First-principles data

[PBE] ScAlBN3 (P-3m1): atomic volume = 10.4 Å^3/atom
[PET-OMAD-S (machine-learned potential)] trigonal ordered Cd0.5Hg0.5Se0.5Te0.5 (#156), -1.5% uniaxial strain along [0001], other dimensions held (remark: without LO-TO splitting): highest optical phonon frequency at Γ = 164 cm^-1